{"compound": "Li4(OH)3Cl", "space_group": "P21/m, monoclinic", "method": "r2SCAN+rVV10", "shear modulus of elasticity [GPa]": 13, "modulus of elasticity [GPa]": 33}
{"compound": "CuZn2GaTe4", "space_group": "I-42m", "method": "HSEsol", "low-frequency dielectric constant": 10.5}
{"compound": "ZnGa2GeN4", "space_group": "I-42m, tetragonal", "system": "gap: G0W0, wavelength: 532, height: 106", "method": "MPB, on r2SCAN with the gap of G0W0@r2SCAN", "smallest distance between the centers of two waveguides for 532 nm light [nm]": 732}
{"compound": "Mg2CdZnSe4", "space_group": "I-42m, tetragonal", "system": "temperature: 300", "method": "r2SCAN+rVV10", "largest principal value of the r2SCAN BTE lattice thermal conductivity tensor at 300 K [W/m·K]": 7.64, "isotopically pure average lattice thermal conductivity at 300 K (r2SCAN, BTE) [W/m·K]": 7.44, "relative weight of four-phonon processes in the scattering of heat-conducting phonons at 300 K (r2SCAN Boltzmann transport) [%]": 16.5, "phonon mean free path at 50% cumulative lattice thermal conductivity at 300 K (BTE, r2SCAN) [nm]": 118.9, "lattice thermal conductivity along the a axis at 300 K from the Boltzmann transport equation with r2SCAN [W/m·K]": 7.64, "BTE-calculated b-direction phonon thermal conductivity κ_ph at 300 K in r2SCAN [W/m·K]": 7.64}
{"compound": "Ga4Bi3As", "space_group": "P-43m", "method": "r2SCAN+rVV10, with independent particles", "imaginary part of the film's refractive index at 193 nm": 2.23, "193 nm refractive index (RI) of the film": 0.85}
{"compound": "indium(II) oxide (InO)", "space_group": "I4/mmm, tetragonal", "method": "r2SCAN", "largest principal value of the r2SCAN BTE lattice thermal conductivity tensor at 300 K [W/m·K]": 25.13, "r2SCAN gain in phonon thermal conductivity at 300 K with all elements monoisotopic [%]": 0.1}
{"compound": "LaGaSe2", "space_group": "R-3m, rhombohedral", "method": "HSE06", "formation energy from the elements [eV per atom]": -1.45}
{"compound": "Ti4MnBi2", "space_group": "I4/mcm", "method": "r2SCAN+rVV10", "formation energy from the elements [eV per atom]": -0.31}
{"compound": "Hf4BN3(100) slab", "space_group": "Pm-3m, cubic", "method": "r2SCAN", "E_surf [J/m²]": 1.68}
{"compound": "MgAl2Si2O8", "space_group": "P-1, triclinic", "method": "r2SCAN+rVV10", "total magnetic moment per atom [μ_B/atom]": 0.00}
{"compound": "Ba2Ag2Se3", "space_group": "C2/m, monoclinic", "method": "r2SCAN+rVV10", "density [g/cc]": 6.15, "E_compound − E_competing phases [meV per atom]": 24, "cohesive energy per atom [eV per atom]": 4.11}
{"compound": "Cu2ZnSnTe2Se2", "space_group": "C2, monoclinic", "method": "HSE06", "calculated smallest direct gap [eV]": 0.61}
{"compound": "Sr2Au9Zn3", "space_group": "C222", "system": "(021) surface", "method": "r2SCAN+rVV10", "work function φ [eV]": 3.87}
{"compound": "ScSe5(010) slab", "space_group": "Cmcm, orthorhombic", "method": "LDA", "E_surf [J/m²]": 0.09}
{"compound": "Cr5SiB2", "space_group": "I4/mcm, tetragonal", "method": "r2SCAN", "√⟨v_F²⟩ [10⁵ m/s]": 2.04, "ω_p,a [eV]": 2.08, "intraband plasma frequency for b-axis polarisation [eV]": 2.08, "plasma frequency along the c axis [eV]": 1.32}
{"compound": "Ag3TaS4", "space_group": "P-43m, cubic", "method": "perturbation theory (r2SCAN)", "high-frequency dielectric constant used as input to AMSET": 4.4}
{"compound": "CaCo2O4", "space_group": "Pnma, orthorhombic", "method": "HSE06", "calculated band gap E_g [eV]": 3.57}
{"compound": "Cd4TeSe3", "space_group": "R3m", "system": "temperature: 300, grain: 20, mass of: Cd, mass: 65.4", "method": "Boltzmann equation in r2SCAN+rVV10, with Cd's mass set to 65.4", "Tr(κ_ph)/3 at T = 300 K from the phonon Boltzmann equation at the r2SCAN level, with one atomic species assigned a different mass [W/m·K]": 3.94, "largest eigenvalue of κ_lat (r2SCAN, phonon BTE, T = 300 K, one element's mass altered) [W/m·K]": 4.17, "minimum over directions of the lattice thermal conductivity κ_l at 300 K from r2SCAN Boltzmann transport with mass substitution on one element [W/m·K]": 3.50, "κ_lat anisotropy ratio (max/min) at 300 K from the r2SCAN phonon BTE with mass substitution on a single element": 1.19, "orientationally averaged lattice thermal conductivity κ_l at 300 K with monoisotopic elements and mass substitution on one species (Peierls–Boltzmann equation, r2SCAN) [W/m·K]": 4.00, "mean relative phonon linewidth at 300 K (BTE, r2SCAN, one element's mass changed) [%]": 2.30}
{"compound": "Mg3Zr3N", "space_group": "Fd-3m, cubic", "method": "r2SCAN", "remark": "the magnetic order is undecided", "total magnetic moment per atom [μ_B/atom]": 0.14}
{"compound": "aluminium selenide (Al2Se3)", "space_group": "Cc, monoclinic", "method": "r2SCAN+rVV10", "formation energy from the elements [eV per atom]": -0.99, "experiment": "formation enthalpy -566.9 kJ/mol (monoclinic, 298.15 K)"}
{"compound": "ErOI", "space_group": "P4/nmm, tetragonal", "method": "HSE06+D3", "density [g/cc]": 7.85, "E_compound − E_competing phases [meV per atom]": -142}
{"compound": "MgCdSn2P4", "space_group": "I-4, tetragonal", "method": "HSE06+D3", "total magnetic moment per atom [μ_B/atom]": 0.00}
{"compound": "gallium(III) phosphide (GaP)", "method": "r2SCANh", "calculated smallest direct gap [eV]": 2.93, "calculated electronic band gap E_g with SOC included [eV]": 2.29, "density [g/cc]": 4.14, "E_compound − E_competing phases [meV per atom]": -486, "experiment": "smallest direct gap 2.78 eV (298 K, at zone centre), band gap 2.26 eV (zinc blende, indirect), density 4.138 g/cm³ (zinc blende)"}
{"compound": "Ti2SnO6", "space_group": "P-31m, trigonal", "method": "HSE06", "cell volume per atom [Å3/atom]": 10.7}